DFT results

crystal & symmetry & functional & γ_surf [J/m2] \\
\hline
Mg2AsN3 (010) surface & Cmc2_1 & r2SCAN meta-GGA & 1.5 \\